Simulation summary

[ωB97M-V/SMD//B3LYP-D4 with no outer waters] aqueous [MoO2Cl(OH)2]²⁻, trigonal bipyramidal, doublet: HOMO energy = -7.099 eV, LUMO energy (may be a diffuse state) = 0.861 eV, continuum solvation energy = -857.7 kJ/mol, dipole moment (about the center of mass) = 4.29 D
[optB88-vdW//rev-vdW-DF2] CHNH2* dissociation into NH2* and CH* on Ru(10-11) (remark: the same calculation in rev-vdW-DF2 missed its lab check): activation barrier from the adsorbed reactant = 0.89 eV
[PBEsol] polar orthorhombic (Pca21) HfO2 with Nb on 3.12% of the cation sites and N on 1.56% of the anion sites, stress-free, one quasi-random Hf31NbO63N cell, uniform polarization reversal with the polar and spacer layers swapping roles (remark: not checked against measurements; another path to the same state is lower): switching barrier = 86.4 meV per formula unit
[ωB97M(2)//PBE0-D3(BJ)] gas-phase reaction SiF2(CH3)2 → SiF(CH2)(CH3) + HF (remark: not checked against measurements): reaction enthalpy at 298 K = 393.2 kJ/mol
[PBEsol ΔSCF on r2SCAN+rVV10 geometries] bare amorphous InGaZnO4, surface O atom (bonded to Ga and Zn, and to Al of the adsorbate; 1.1 Å below the adsorbate-free surface's top heavy atom) beside reacted AlEt3 (split into C4H10Al (on O) and C2H5 (on Ga)), coverage 0.86 per nm² (remark: its lab check passed, but had no case like this; one small patch, and a learned potential made the glass; other products may be lower): core-level O 1s binding energy (from the vacuum level of the adsorbate-free surface, calibrated to one measured line) = 535.98 eV, core-level O 1s binding-energy shift (relative to the substrate's own line) = -0.10 eV
[rev-vdW-DF2] clean Ag(111), ordered monolayer of the phosphonic acid C8H19O3P (R-PO(OH)2 → RPO3H* + ½ H2, R = octyl), packing density 3.97 molecules/nm², 2 per supercell (remark: not checked against measurements): reaction energy per molecule (from the uncoated surface and the gas, negative if favourable) = -1.70 eV, reaction energy per area (from the uncoated surface and the gas, negative if favourable) = -6.8 eV/nm², work function of the uncoated surface = 4.80 eV
[r2SCAN+rVV10] HF-adsorbed GaN(10-10) (surface density 2.0 HF nm⁻², no preadsorbed species), in-plane supercell area: 0.99 nm2 (remark: from a provisional projection): mean F-Ga ICOHP (added F bonded to 1 Ga) = -6.88 eV, mean F-Ga bond order ICOBI (added F bonded to 1 Ga) = 0.63
[HSE06 on r2SCAN geometries] amorphous 3:1:2 indium-gallium-zinc oxide, In atom (bonded to 4 O; to 5 O without the defect; 2.46 Å from the defect) at an O vacancy holding one H (charge -1; as H on metal; the missing O was bonded to 3 In and 1 Zn; nearest metals In at 1.7 Å, In at 2.1 Å, In at 2.5 Å, In at 2.7 Å and Zn at 3.7 Å) (remark: such values missed their lab check, which had only other elements; a learned potential made the glass; it may ionize in a larger cell; metals trap two of the electrons, and in HSE06 such forms are almost never as stable as charge +1): quadrupole coupling C_Q of ¹¹⁵In = -311 MHz
[HSE06] silicon-I, Se-vacancy complex, q = +1, S = 1/2, approximate Cs symmetry: net spin on all the Se atoms = 0.01 electrons, net spin on all the Si atoms = 0.99 electrons
[r2SCAN+rVV10] amorphous ZrF4 (a-ZrF4), reaction Zr* + 4 F* + 2 SiCl4(g) → Zr vacancy + ZrF2Cl2(g) + 2 SiFCl3(g) at a top Zr atom (originally bonded to 6 F), in-plane supercell area: 1.39 nm2 (remark: this method missed its lab check on which materials etch; one site of one small amorphous model): overall reaction energy per atom removed = 2.28 eV
[scalar-relativistic PBE0] two-atom system of uncharged Be and Al in free space, CM-frame energies, classical scattering off the repulsive wall of the lowest electronic state found (remark: not checked against measurements): momentum-transfer cross section (at 100 eV) = 1.55 Å², momentum-transfer cross section (at 300 eV) = 0.732 Å², momentum-transfer cross section (at 1000 eV) = 0.266 Å², momentum-transfer cross section (at 3000 eV) = 0.0832 Å²
[r2SCAN+rVV10] Mo(110)-(2×1) with 0.5 ML of O in threefold hollow sites, C atom (in C6H15O3Si; bonded to 2 H, O and C; one of 3 alike) of reacted Si(OEt)4 (split into C6H15O3Si (on Mo and O) and C2H5O (on Mo)), adsorbed at a surface density of 0.89 × 10¹⁴ per cm² (remark: other products may be lower): shortest bond length C-H = 1.09 Å, longest bond length C-H = 1.10 Å, bond length C-O = 1.43 Å, bond length C-C = 1.51 Å, height above the adsorbate-free surface's top heavy atom = 2.7 Å
[r2SCAN with semicore states] amorphous GaZnO_x (Ga/Zn = 1/1), Ga atom (bonded to 4 O at 1.84 to 1.87 Å), defect-free quenched configuration #1 (remark: such values missed their lab check; a learned potential made the glass): quadrupole coupling C_Q of ⁷¹Ga = 14.0 MHz
[r2SCAN with HSE06 band edges] B-tantalum(V) oxide, K-on-Ta substitution (remark: the host's gap is unsure; the carriers probably lie mostly on the host's atoms): transition level above valence band (+1/-1) = 1.56 eV, transition level below conduction band (+1/-1) = 3.18 eV
[rev-vdW-DF2//r2SCAN+rVV10] hydroxylated α-Al2O3(0001) with 15.3 bridging OH/nm², reaction O-H* + SiHCl3 → O-SiHCl2* + HCl (first ligand exchange), 1.37 nm² simulation cell (remark: r2SCAN+rVV10 missed its lab check on barriers): activation barrier (from the adsorbed state) = 0.52 eV, transition-state energy (relative to the separated reactants) = 0.12 eV, overall barrier (largest rise from any state to a later one, desorption included) = 0.63 eV
[r²SCAN] metallic rhodium [No. 225], substrate-free layer, 0.22 nm thick, parallel to the (111) plane, 1-atom-thick layer (remark: this method missed its lab check on elements' work functions; magnetic here, unlike the bulk, perhaps spuriously): work function = 5.47 eV